Computed values

PBEsol + Boltzmann transport with electron-phonon scattering predicts that fluorite-type LuH2 (Fm-3m) (remark: the same calculation in r2SCAN missed its lab check on Hall coefficients for a constant mean free path) has an ordinary weak-field Hall coefficient at 295 K (negative if electron-like) of 0.120 ×10⁻¹⁰ m³/C and a phonon-limited Hall mobility at 295 K of 1.0 cm²/(V s). r2SCAN + SOC + Boltzmann transport with a constant mean free path predicts that MgHg (Pm-3m) (r2SCAN structure) (remark: the same calculation in r2SCAN missed its lab check; the mean Hall coefficient's sign depends on the scattering that is assumed) has an ordinary weak-field Hall coefficient at 295 K (negative if electron-like) of 0.136 ×10⁻¹⁰ m³/C. r2SCAN + SOC + Boltzmann transport with a constant mean free path gives hafnium silicon telluride (No. 129) (r²SCAN geometry) (remark: the same calculation in r2SCAN missed its lab check; without dispersion, so weakly bound layers or chains may lie too far apart; so anisotropic that a polycrystal's value can lie far from the mean) an ordinary weak-field Hall coefficient at 295 K (negative if electron-like) (field along a) of -8.90 ×10⁻¹⁰ m³/C, an ordinary weak-field Hall coefficient at 295 K (negative if electron-like) (field along c) of 0.561 ×10⁻¹⁰ m³/C and an ordinary weak-field Hall coefficient at 295 K (negative if electron-like) (averaged over directions) of -5.75 ×10⁻¹⁰ m³/C. r2SCAN + Boltzmann transport with a constant relaxation time predicts that LaRhSi3 (I4mm) (r2SCAN structure) (remark: this method missed its lab check on Hall coefficients for a constant mean free path) has an ordinary weak-field Hall coefficient at 295 K (negative if electron-like) (field along a) of 1.28 ×10⁻¹⁰ m³/C, an ordinary weak-field Hall coefficient at 295 K (negative if electron-like) (field along c) of 4.24 ×10⁻¹⁰ m³/C and an ordinary weak-field Hall coefficient at 295 K (negative if electron-like) (averaged over directions) of 2.27 ×10⁻¹⁰ m³/C. LAK + Boltzmann transport with a constant relaxation time predicts that BaPb3 (No. 166) (r²SCAN geometry) (remark: the same calculation in r2SCAN missed its lab check on Hall coefficients for a constant mean free path; so anisotropic that a polycrystal's value can lie far from the mean) has an ordinary weak-field Hall coefficient at 295 K (negative if electron-like) (field along a) of 2.07 ×10⁻¹⁰ m³/C, an ordinary weak-field Hall coefficient at 295 K (negative if electron-like) (field along c) of 1.49 ×10⁻¹⁰ m³/C and an ordinary weak-field Hall coefficient at 295 K (negative if electron-like) (averaged over directions) of 1.88 ×10⁻¹⁰ m³/C. r2SCAN + SOC + Boltzmann transport with a constant relaxation time predicts that BaRh2P2 (No. 139) (r²SCAN geometry) (remark: the same calculation in r2SCAN missed its lab check on Hall coefficients for a constant mean free path; a component's sign depends on the scattering that is assumed) has an ordinary weak-field Hall coefficient at 295 K (negative if electron-like) (field along a) of -0.242 ×10⁻¹⁰ m³/C, an ordinary weak-field Hall coefficient at 295 K (negative if electron-like) (field along c) of 0.005 ×10⁻¹⁰ m³/C and an ordinary weak-field Hall coefficient at 295 K (negative if electron-like) (averaged over directions) of -0.160 ×10⁻¹⁰ m³/C. PBEsol + Boltzmann transport with a constant mean free path gives LaAuBi2 (No. 129) (r²SCAN geometry) (remark: the same calculation in r2SCAN missed its lab check; without dispersion, so weakly bound layers or chains may lie too far apart; may not be converged; so anisotropic that a polycrystal's value can lie far from the mean) an ordinary weak-field Hall coefficient at 295 K (negative if electron-like) (field along a) of -0.974 ×10⁻¹⁰ m³/C, an ordinary weak-field Hall coefficient at 295 K (negative if electron-like) (field along c) of -0.740 ×10⁻¹⁰ m³/C and an ordinary weak-field Hall coefficient at 295 K (negative if electron-like) (averaged over directions) of -0.896 ×10⁻¹⁰ m³/C. r2SCAN + SOC + Boltzmann transport with a constant relaxation time gives RbAu4In2 (No. 140) (r²SCAN geometry) (remark: the same calculation in r2SCAN missed its lab check on Hall coefficients for a constant mean free path; the mean Hall coefficient's sign depends on the scattering that is assumed; so anisotropic that a polycrystal's value can lie far from the mean) an ordinary weak-field Hall coefficient at 295 K (negative if electron-like) (field along a) of -2.11 ×10⁻¹⁰ m³/C, an ordinary weak-field Hall coefficient at 295 K (negative if electron-like) (field along c) of 9.54 ×10⁻¹⁰ m³/C and an ordinary weak-field Hall coefficient at 295 K (negative if electron-like) (averaged over directions) of 1.77 ×10⁻¹⁰ m³/C.